DFT results

According to DFT-r2SCAN, MgSc2SnO6 (P-3m1) has a mean electron mass of 0.59 electron masses.
According to rMS-RPBEl, ScAg3AsPO8 (Cm) has an energy of formation of -1.44 eV per atom.
According to PBEsol+DMFT, Cr₂KLi₂NaSe₈Ti₂ (C2/m) has a largest lasting moment of a d shell in the paramagnet of 3.441 μB and a largest instantaneous moment of a d shell of 3.628 μB.
At the r2SCAN+D4 level, MgHgZn2Se4 (Cm) shows a mean electron mass of 0.12 electron masses.
According to DFT-PBEsol, CdHg₆S₄Te₆Zn₃ (Pm) has an energy of formation of -0.26 eV per atom.
At the DFT-HSE06 level, the neutral Caᵢ defect in Ca₄GeN₈Sn₃ (R3̄m) (32-atom cell, from the pure elements) (remark: doubtful: it includes the strain energy of another functional's geometry) shows a defect formation energy of 5.77 eV.
At the DFT-r2SCAN level, a (100) film of TlCu3Se2 (about 14 Å thick) shows an ionization potential of 3.97 eV.
At the AM05 level, a (111) slab of L12 Co₃Pd (8.3 Å film) shows a net moment of 1.42 μB per atom.
At the DFT-PBEsol level, V substituting for Ti in Ti2In3 (P4/m) (1 in 12) shows a density of states within about 0.4 eV of the Fermi level of 0.675 states/eV per atom, a spin polarisation near the Fermi level of 0.76 %, a net spin moment of the cell of 0.253 μB and a largest spin moment on one atom of 0.418 μB.
According to DFT-r2SCAN, the neutral Va_Zn defect (site 1 of 3) in CdHgTe₅Zn₃ (P1) (30-atom cell) has a mean outward shift of the defect site's first shell of neighbours of -0.160 Å and a largest shift of a host atom of 0.225 Å.
At the MS0 level, the Ni_Pt defect in BaPtTi (P4/nmm) (1 in 8) (remark: doubtful: it includes the strain energy of another functional's geometry) shows a substitution energy of 1.98 eV.
At the r2SCAN-L level, the neutral Ag_Al defect (next to 2 Ag and 10 Al) in Ag₅Al₇ (P2/m) (24-atom cell, Al-rich) (remark: doubtful: it includes the strain energy of another functional's geometry) shows a defect formation energy of 0.01 eV.
According to DFT-HSE06, In₂Rb₂SSe₃ (Pm) (remark: doubtful) has a hole mass (harmonic mean over directions) of 0.685 m_e.
According to DFT-PBEsol, a (112̄0) slab of C₂Y₃ (R3̄m) (3.6 Å film) has a work function of 2.09 eV.
According to BEEF-vdW, the (110) surface of Co3Pt5 (P4/mmm) (3.8 Å film) has a density of states within about 0.2 eV of the Fermi level of 1.353 states/eV per atom, a spin polarisation near the Fermi level of -58.94 % and a largest spin moment on one atom of 2.082 μB.
At the DFT (LDA) level, Pt3B2 (R-3c) shows a density of states within about 0.4 eV of the Fermi level of 0.147 states/eV per atom.
According to BEEF-vdW, a neutral Cu vacancy (site 2 of 3) in LaNi6Cu6 (C2/m) (26-atom cell, from the pure elements) (remark: doubtful: it includes the strain energy of another functional's geometry) has a defect formation energy of 0.89 eV.
According to DFT-r2SCAN, C substituting for Si in Ti5Si3 (P63/mcm) (5.56% C) has a lattice constant a of 7.405 Å, a lattice constant c of 5.094 Å, a mean distance from the doped site to its 11 nearest neighbours of 2.639 Å and a change in volume per atom of -1.521 %.
According to HISS, the (110) surface of Fe5CoNi4 (P4/m) (7.9 Å film) (remark: doubtful: it includes the strain energy of another functional's geometry) has a surface energy of 1.86 J/m².
At the DFT-HSE06 level, GeSb₄Se₄ (P3̄m1) shows a calculated gap between filled and empty levels of 0.029 eV.
According to GAM, the neutral Va_O defect (next to 1 Ga) in Ga₂InO₆Sc (Cm) (30-atom cell, from the pure elements) (remark: doubtful: it includes the strain energy of another functional's geometry) has a defect formation energy of 4.05 eV.
At the r2SCAN-L level, the Bi_Zr defect (site 1 of 2) in N₈Ti₅Zr₃ (R3̄m) (16.7% Bi) shows a density of states within about 0.4 eV of the Fermi level of 0.388 states/eV per atom.
According to DFT-PBEsol, a neutral Pt vacancy in YRhPt (Imma) (36-atom cell) (remark: doubtful: it relaxed to a cell whose proportions differ from the given one's by over 8%) has a density of states within about 0.4 eV of the Fermi level of 0.742 states/eV per atom.
According to WC, Ni₃RhRu (Cm) has a calculated band gap of 0.00 eV.
At the r2SCAN+D3(BJ) level, Sb substituting for Te (next to 2 Cd and 2 Mg) in Mg3CdTe4 (P-4m2) (1 in 16) (remark: doubtful) shows a substitution energy of 2.18 eV.
According to DFT-PBEsol, the (10-10) surface of Zr3Mn3Ge2Si (P-62m) (5.7 Å film) has a net moment of 0.66 μB per atom.
At the DFT-HSE06 level, the Te_Br defect (site 1 of 2) in Br₃Cs₄H (Cmmm) (16.7% Te) (remark: doubtful) shows a calculated gap between filled and empty levels of 0.884 eV and a largest spin moment on one atom of 0.818 μB.
At the DFT-PBEsol level, Ti substituting for Mo (next to 12 Fe and 4 Mo) in ScMo3Fe8 (P3m1) (1 in 9) (remark: doubtful) shows a substitution energy of -0.78 eV.
According to DFT-r2SCAN, a (112̄0) slab of InO₃Si (P3̄1m) (7.1 Å film) has a surface energy of 1.04 J/m².
At the DFT-HSE06 level, the neutral Hᵢ defect in AlIn₂Zr₃ (P4/mmm) (24-atom cell) shows a density of states within about 0.4 eV of the Fermi level of 0.473 states/eV per atom.
At the DFT-HSE06 level, the neutral Hg_Pd defect (next to 6 Hg and 3 La) in HgLaPd (P31m) (27-atom cell, from the pure elements) (remark: doubtful: it includes the strain energy of another functional's geometry) shows a defect formation energy of 0.88 eV.
According to DFT-r2SCAN, a (101̄0) slab of NiP₂Zr₂ (P6₃/mmc) (6.5 Å film) has a work function of 3.84 eV.